Simulation summary

Nd5Sb3 (space group P63/mcm) | r2SCAN+rVV10 | G-modulus: 36 GPa | modulus of elasticity in tension: 92 GPa
pyrochlore Nd2Pt2O7 | Boltzmann equation in the hybrid HSE06 | coherence (tunnelling) conductivity normalised to total κL at room temperature (HSE06 + BTE): 3.27 % | lattice thermal conductivity anisotropy ratio κ_max/κ_min at room temperature (BTE, HSE06): 1.00 | lowest principal lattice thermal conductivity (LTC) at room temperature from an HSE06 phonon BTE calculation: 14.25 W m-1 K-1 | HSE06-BTE average phonon linewidth normalized by frequency at room temperature: 1.46 % | orientation-averaged phonon thermal conductivity at room temperature calculated with the HSE06 hybrid functional: 14.25 W m-1 K-1
alpha-ditantalum carbide (space group P-3m1) | Eliashberg theory (on r2SCAN's linear response, with PBEsol's spin-orbit correction) | r2SCAN electronic specific heat coefficient γ, including any spin-orbit correction: 1.68 mJ/(mol K²) | r2SCAN superconducting critical temperature from the anisotropic Eliashberg equations with any spin–orbit coupling (SOC) correction applied: 0.0 K | electron-phonon mass enhancement parameter λ: 0.18 | isotropic Migdal–Eliashberg critical temperature: 0.0 K | λ⟨ω²⟩ (r2SCAN, with any SOC correction): 245 meV² | α²F-weighted log-average phonon energy from r2SCAN, including any correction for SOC: 20.9 meV [experiment: superconducting temperature = 3.26 K]
Ba8AgGa2 (space group C2/m) | r2SCAN+rVV10 (remark: the magnetic order is undecided) | net magnetic moment μ: 0.0 μ_B/atom
Ti(SeO3)2 (space group P21/c), temperature: 300 | HSE06 hybrid DFT | component of the lattice thermal conductivity tensor along c at room temperature (DFT-HSE06, BTE): 2.49 W m-1 K-1
monoclinic UFeGe | r2SCAN meta-GGA | D_calc: 11.28 g/cc | decomposition energy ΔEd (compound minus competing phases): -38 meV atom⁻¹ | cohesive energy: 4.98 eV atom⁻¹ | N(EF): 0.57 per eV per atom
chromium orthoniobate (space group I41md) | r2SCAN+U | cell volume per atom: 11 Å^3/atom
LuInO3 (space group P63cm) | PBE0 | cell volume per atom: 14 Å^3/atom
Rb2AgLuF6 (space group I4/m) | HSE06 hybrid DFT | static εr: 11
SrTaN2 (space group R-3m) | r2SCAN meta-GGA | D_calc: 9.35 g/cc | decomposition energy ΔEd (compound minus competing phases): 144 meV atom⁻¹ | cohesive energy: 6.05 eV atom⁻¹ | N(EF): 0.34 per eV per atom
BGGS (space group P1) | r2SCAN meta-GGA | calculated Kane energy EP of the lowest direct interband transition: 0.05 eV
La2Te (space group R-3m) | r2SCAN meta-GGA | net magnetic moment μ: 0.0 μ_B/atom